First-principles data

Crystal  Symmetry  Case  Theory  Median free path (heat carriers) [nm]  Median speed (heat carriers) [km/s]  Median lifetime (heat carriers) [ps]
HfH2S  R3m  T/K = 300  r2SCAN meta-GGA  110  3.0  29
strontium molybdate (SrMoO4)  P2_1/c  T/K = 300  r2SCAN meta-GGA  1.6  1.7  0.98